We ran r2SCAN+rVV10//rev-vdW-DF2 on the reaction Ru(cymene)* + O* → Ru* + cyclo[C(CH(CH3)2)CHCHC(CH3)(O)CHCH]* on Ru(10-11) (cymene: p-cymene) (remark: this method puts whole depositions too far uphill) and found that its reaction energy with each species adsorbed separately is 0.90 eV. We ran HSE06-D3(BJ)//r2SCAN+rVV10 on the reaction O-Zr(C5H5)(NMe2)2* + O → O-Zr(C5H5)(NMe2)(NMeCH2)* + OH (hydrogen abstraction by a radical; following O-H* + ZrCp(NMe2)3 → O-Zr(C5H5)(NMe2)2* + HNMe2; the grafted Zr is bonded to two O of the surface) on hydroxylated monoclinic ZrO2(-111) with 4.5 bridging OH/nm² (1.33 nm² supercell) (remark: not checked against measurements) and found that its energy of the separated products relative to the separated reactants is -0.84 eV.